Computed values

Formula & Space group & System & Theory & Remark & Result \\
\hline
gas-phase oxygen atom transfer (OAT) reaction of WO$_{2}$Cl$_{2}$ with CO forming WOCl$_{2}$ and CO$_{2}$ & - & - & PBE0-D3(BJ)//ωB97X-D3(BJ) & the same calculation in ωB97M-V missed its lab check on activation energies; strong spin-orbit coupling is left out & 298 K activation enthalpy for the triplet channel measured from the separated-reactant asymptote 272.2 kJ mol⁻¹ \\
bare TiN(100) & - & MoOCl4 adsorbed on a full inhibitor layer of pyridine (bound by pyridine → C5H4N* + ½ H2; 4.5 per nm²), 1.78 nm² cell, gas at 10 Pa & transition-state theory on optB88-vdW//r²SCAN+rVV10 & not checked against measurements; each molecule is taken to wait as the bound ion; the adsorbed precursor is ionized, so this holds only at about one per cell; with estimated vibrations & log₁₀ of the equilibrium fractional surface coverage of the undissociated molecule at 400 °C, reactions excluded 0.0 \\
Ir & Fm$\bar{3}$m & loosely packed step along the [11$\bar{2}$] direction on the (111) facet, one atomic layer in height, derived from (132) without reconstruction, steps separated by terraces of width 5.4 Å & r²SCAN+rVV10 on rescaled PBEsol geometries & this method missed its lab check & step energy per repeat unit along the edge 1466 meV; step formation energy β per unit length 311.1 meV/Å \\
WOCl$_{4}$ on Si(100)-(2×1) where every dimer carries one OH on one atom and one H on the other, the OH always on the same side of the row & - & associative (non-dissociative) adsorption at 0.85 nm⁻² & HSE06-D3//r²SCAN+rVV10 & not checked against measurements; the gap nearly closes, so it's sensitive to the cell and method & ΔE$_{ads}$ (negative means binding) -1.36 eV \\
perovskite NdInO3 & - & stress-free, space group Pnma, pseudocubic axes a ≤ b ≤ c & PBEsol & the same calculation in r2SCAN+rVV10 missed its lab check & soft-mode frequency (E ∥ a) 106 cm^-1; soft-mode wavenumber along b 143 cm^-1; soft-mode frequency along the c axis 143 cm^-1; ratio of the soft-mode dielectric strength to the ionic permittivity along a 0.33; soft-mode dielectric strength normalised to the sum over all polar phonons (E ∥ b) 0.19; soft-mode fraction of the ionic dielectric tensor component ε$_{ion}$,cc 0.19 \\
gaseous Rh(NH2NH)(CO)2 & - & - & ωB97X-D3(BJ) & - & electric dipole moment 3.92 D \\
aqueous [Ce(C2H4NO2)(H2O)7]²⁺ & - & tricapped trigonal prismatic, doublet, ligand bound by 2 carboxyl O; ligand, in any protonation state: glycinate & B3LYP-D4/C-PCM with no outer waters & - & d$_{min}$(Ce–O_carboxyl) 2.532 Å; longest Ce–O(carboxyl) bond length 2.613 Å; shortest bond distance between cerium and an aqua ligand 2.590 Å; d$_{max}$(Ce–OH2) 2.628 Å \\
gaseous TaCl4(NHtBu) & - & name: (tert-butylamido)tetrachlorotantalum & binary-encounter-Bethe (BEB) theory on Hartree-Fock orbitals with an ωB97M-V threshold & not checked against measurements; Hartree-Fock's electronic state may differ from DFT's & σ$_{max}$ (total electron-impact ionization) 27.5 Å²; electron energy E$_{max}$ at peak ionization cross section 75 eV \\
Al(EtCp)Cl2 adsorbed on Al/Co-terminated CoAl(110) & - & - & rev-vdW-DF2 & - & Al–C bond length in the adsorbate 2.16 Å; longest Al–Cl bond in the adsorbed species 2.30 Å \\
lone Mo atom on free-standing graphene with a N–O alternately co-doped double vacancy (4 rim atoms substituted) & - & - & rev-vdW-DF2 on r²SCAN+rVV10 geometries & not checked against measurements; leaving the opening costs more; a lower state that displaces an atom of the sheet isn't counted & cross-layer diffusion barrier from the global-minimum site 1.82 eV \\
the reaction Ta(N(CH3)2)3* → Ta(N(CH3)2)2* + N(CH3)2* on Si-terminated TaSi2(10-12) & - & - & harmonic transition-state theory on rev-vdW-DF2 & this method missed its lab check on barriers; the barrier may be too low, as DFT didn't follow the whole path & 200 °C forward rate constant, log10(k/s⁻¹) 8.7; 300 °C forward rate constant, log10(k/s⁻¹) 9.5; 400 °C forward rate constant, log10(k/s⁻¹) 10.1; log10 k$_{b}$ (s⁻¹ per site, unit coverages) at 300 °C 6.1 \\
near-interface O vacancy with N incorporated in an amorphous Al$_{2}$O$_{3}$/bixbyite In$_{2}$O$_{3}$(001) stack & - & at a depth of 1.9 Å in amorphous Al$_{2}$O$_{3}$ from interface 1 & HSE06 & one site in one model; includes a wider rearrangement of the stack; a lower structure may be missing; not checked against measurements & E$_{bind}$ of N (isolated-atom reference, positive = stable against loss of the atom), same charge +2 with and without the atom 0.94 eV; E$_{b}$(N) (isolated-atom reference, E$_{F}$ = E$_{V}$ of bixbyite In$_{2}$O$_{3}$, positive if bound) 1.98 eV; N binding energy E$_{b}$ (free-atom reference, positive if bound, E$_{F}$ at bixbyite In$_{2}$O$_{3}$ midgap) 0.94 eV; nitrogen binding energy referenced to the isolated atom in the n-type limit (Fermi energy at the CBM of bixbyite In$_{2}$O$_{3}$, positive if favorable) 2.18 eV \\
RhCl$_{2}$(ads) → RhCl(ads) + Cl(ads) on the Rh(211) surface & - & - & rev-vdW-DF2 & this method missed its lab check & intrinsic activation energy of the surface step, from the adsorbed reactant 0.14 eV \\
NH$_{2}$NH(ads) on W(110) & - & - & r²SCAN+rVV10//rev-vdW-DF2 & the same calculation in rev-vdW-DF2 missed its lab check & energy of formation from NH$_{3}$(g) and H$_{2}$(g) -0.58 eV \\
Ti5O9 & P-1 & - & r²SCAN+rVV10//rev-vdW-DF2 & not checked against measurements; its phonons are doubtful; open d shells are described poorly without a U; a lower electronic state may exist & Gibbs free energy of formation at 200 °C from solid Ti and O$_{2}$ gas at 1 bar (harmonic approximation) -3.047 eV/atom; Gibbs free energy of formation at 300 °C from solid Ti and O$_{2}$ gas at 1 bar (harmonic approximation) -2.987 eV/atom; Gibbs free energy of formation at 400 °C from solid Ti and O$_{2}$ gas at 1 bar (harmonic approximation) -2.929 eV/atom \\
Pca2₁ HfO$_{2}$ with 3.12% Sr on cation sites, compensated by vacancies on 1.56% of O sites & - & (111)-oriented film, ε = +3% (biaxial), one Hf$_{31}$SrO$_{63}$ special quasirandom structure, monodomain, x1 along the long cell axis, x3 along P referenced to fluorite & r²SCAN & not checked against measurements; functionals disagree widely & 33 component of the piezoelectric stress tensor e -2.96 C m⁻² \\
Mo(110) slab with a p(2×1) array of O adatoms in threefold-coordinated hollows (½ monolayer) & - & O atom (bonded to C, and to 2 Mo of the surface) of intact adsorbed CF3COOH, at a coverage of 0.89/nm² & r²SCAN ΔSCF on r²SCAN+rVV10 geometries & not checked against measurements; at best metastable, as a reacted form is lower & O 1s binding energy shift relative to O bonded to C in gas-phase CF$_{3}$COOH (work function of the adsorbate-free surface added) -1.44 eV; initial-state part of BE(O 1s) + Φ(adsorbate-free surface) − BE(1s of C-bonded O in CF$_{3}$COOH gas) 2.06 eV; screening term in ΔE$_{B}$(O 1s) relative to C-bound O in CF$_{3}$COOH(g), with the adsorbate-free work function φ added to the Fermi-referenced E$_{B}$ -3.50 eV \\
zinc-blende SiGe & F-43m & interstitial Cu, an ordered alloy, charge 0, spin 1/2, about Td symmetry, nucleus: Si with 4 Ge at 2.40 Å, 7.21 Å from the atom with the most spin, mean of 4 alike & HSE06 & probably depends on the cell's size; rough, as it's sensitive to the k-mesh; the isotropic part lacks core polarization & ²⁹Si principal hyperfine coupling constant (smallest in magnitude) -9.16 MHz; ²⁹Si A-tensor principal component of second-largest magnitude -9.16 MHz; largest-magnitude principal value of the ²⁹Si hyperfine tensor -9.38 MHz \\
gas-phase ion-pair formation e⁻ + SiH(OEt)2 → SiH(OEt)⁻ + OEt⁺ (rearranged) + e⁻ & - & - & PBE0-D3(BJ)//ωB97X-D3(BJ) & not checked against measurements & thermochemical threshold at 0 K 9.18 eV \\
wurtzite ZnO & P6$_{3}$mc & oxygen divacancy, most stable geometry for each charge state & HSE06 & the pair may not be bound; not checked against measurements & algebraically smallest eigenvalue of P$_{ij}$, the elastic dipole tensor, in the 0 charge state (positive if the crystal expands) -14.3 eV; P$_{2}$ (q = 0), elastic dipole tensor eigenvalue with P$_{1}$ ≤ P$_{2}$ ≤ P$_{3}$ (positive for expansion) -14.0 eV; maximum eigenvalue of the elastic dipole tensor P$_{ij}$ for q = 0 (positive = expansive) -12.0 eV \\
Cu$_{2}$O(100) representing native copper oxide (bridging OH density 5.6 nm⁻²) versus a-SiO$_{2}$ (OH density 4.1 nm⁻²) & - & initial uptake of (benzene)(1,3-cyclohexadiene)ruthenium with no inhibitor, precursor partial pressure 10 Pa & transition-state theory on HSE06-D3(BJ)//r²SCAN+rVV10 (no better than guessing on published processes) & r2SCAN+rVV10 missed its lab check on sticking probabilities; first steps on ideal surfaces, not a film's selectivity; one patch of a glass that a learned potential made; the limits are for a further step that takes 1 s or no time; the slab has a lower form; this approach missed its lab check on selectivity; uptake on SiO2 may be too low; uptake on oxidised Cu is rough & lower limit of log10 of the uptake rate on oxidised Cu over that on SiO$_{2}$ at 150 °C -9.8; lower limit of log10 of the uptake rate on oxidised Cu over that on SiO$_{2}$ at 250 °C -7.7; lower limit of log10 of the uptake rate on oxidised Cu over that on SiO$_{2}$ at 350 °C -6.3; upper end of the estimated range of log10 of the oxidized Cu to SiO$_{2}$ uptake rate ratio at 150 °C -6.6; upper end of the estimated range of log10 of the oxidized Cu to SiO$_{2}$ uptake rate ratio at 250 °C -2.5; upper end of the estimated range of log10 of the oxidized Cu to SiO$_{2}$ uptake rate ratio at 350 °C 0.3 \\
amorphous SiO$_{2}$ with an areal OH density of 4.1 groups/nm² & - & reaction O-H* + SiCl4 → O-SiCl3* + HCl (first ligand exchange), 1.45 nm² supercell & transition-state theory on rev-vdW-DF2//r²SCAN+rVV10 & r2SCAN+rVV10 missed its lab check on barriers; one patch of a glass that a learned potential made & lg(k/s⁻¹), adsorbed state → TS, at 300 °C 1.2; lg(k/s⁻¹), adsorbed state → TS, at 400 °C 2.7 \\
bare Cu(111) slab & - & surface Cu atom (bonded to 9 Cu, and to Ru of the adsorbate; 0.2 Å below the adsorbate-free surface's top heavy atom) beside the adsorbed product of the step RuCp2 → Ru(C5H5)* + C5H5*, at a coverage of 1.14/nm² & r²SCAN on r²SCAN+rVV10 geometries & the product may have lower forms & Bader atomic charge q(Cu) in the electronic ground state -0.15 e; Bader atomic charge q(Cu) in the core-hole final state, hole charge counted 0.33 e \\
free-standing (011) slab of monoclinic (P21/c) Hf$_{0.5}$Zr$_{0.5}$O$_{2}$ with 8 cation layers & - & layered Hf/Zr ordering, 1 adsorbed H$_{2}$O per face, 38 Å² surface cell & LDA on r²SCAN+rVV10 geometries & not checked against measurements & energy above the monoclinic bulk (space group P21/c), with H$_{2}$O referenced to the free molecule at 0 K 219.5 meV per cation \\
gaseous ZrF(OH)2 & - & name: fluorodihydroxozirconium & B2GP-PLYP-D3(BJ)//ωB97X-D3(BJ) & not checked against measurements & vertical ionization potential 7.03 eV; adiabatic ionization potential 6.83 eV; vertical electron affinity 0.42 eV; adiabatic electron affinity (AEA) 0.50 eV; anion vertical detachment energy 0.81 eV \\
zinc blende GaAs & F$\bar{4}$3m & Si dopant on an As site adjacent to a Si dopant on a Ga site, charge 0, C3v symmetry, local vibrational mode: the 3rd highest of 4, 2-fold degenerate & r²SCAN & - & fraction of the mode's kinetic energy on the other of the two defect Si atoms 0.69; fraction of the mode's kinetic energy on one of the two Si atoms of the defect 0.10; kinetic energy distribution (KED) fraction for the most strongly contributing of 3 As atoms located 2.41 Å from the defect Si 0.06; proportion of the vibrational mode's kinetic energy carried by an As neighbour 2.41 Å away from the Si of the defect (2nd greatest share of 3 such neighbours) 0.06; KE(As)/KE(mode) for As at 2.41 Å from defect Si (3rd highest ratio of 3 such atoms) 0.05 \\
homoepitaxial Pt cluster of 4 atoms on Pt(111) & - & adsorbed without reacting with the surface & r²SCAN+rVV10 & this method missed its lab check; the program warned about an electronic state & energy of the heaped or upright form less the flat-lying form 0.53 eV \\
Ni(acac)2 adsorbed on Ni/Si-terminated NiSi(111) & - & acac: acetylacetonate & detailed balance with unit sticking on rev-vdW-DF2 & this method missed its lab check on binding energies; an adsorbed state has a lower form, perhaps behind a barrier & log₁₀ of the desorption rate coefficient in s⁻¹ at 200 °C -6.0; log₁₀ of the desorption rate coefficient in s⁻¹ at 300 °C -1.5; log₁₀ of the desorption rate coefficient in s⁻¹ at 400 °C 1.7 \\
V_O centre in the near-interface region of the SiO$_{2}$/4H-SiC(1$\bar{1}$00) system & - & within a-SiO$_{2}$, 1.2 Å beyond interface 2, first shell of 2 Si & HSE06 & one site in one model; the defect moves or rebonds away from this site; this method missed its lab check & position of the 0/-2 charge transition level relative to the valence-band maximum of 4H-SiC 2.51 eV; energy of the 4H-SiC CBM above the 0/-2 transition level 0.63 eV; defect level (0/-2) above E$_{V}$ of a-SiO$_{2}$ 4.97 eV; E$_{C}$ − E$_{t}$ (0/-2, a-SiO$_{2}$) 2.50 eV \\
oxygen vacancy in amorphous In–Ga–O (In:Ga = 1:1) & - & site average, E$_{F}$ at the conduction-band edge, referenced to ½O$_{2}$ & HSE06 (relaxed in HSE06) & a learned potential made the glass; not checked against measurements & energy of formation for charge state +2 3.11 eV \\
Hf1 O2 & P4$_{2}$/nmc & Mo at an interstitial site & HSE06 & a lower state may be missing; this method missed its lab check on levels & ZPL (e⁻ capture at q = +3) 3.47 eV; reorganization energy for electron capture by the q = +3 defect 1.03 eV; average vibrational quantum for electron capture by a centre of charge +3 61 meV; lower limit of the Huang-Rhys parameter for electron capture at q = +3 16.9; classical ΔE$_{b}$ for nonradiative electron capture at charge +3 1.46 eV; emission maximum assuming radiative electron capture by a center of charge +3 2.45 eV \\
CH$_{3}$CCCCH$_{2}$* → CH$_{3}$CC* + CH$_{2}$C* on Al/Rh-terminated RhAl(110) & - & - & r²SCAN+rVV10//rev-vdW-DF2 & the same calculation in rev-vdW-DF2 missed its lab check & intrinsic activation energy of the surface step, from the adsorbed reactant 1.41 eV \\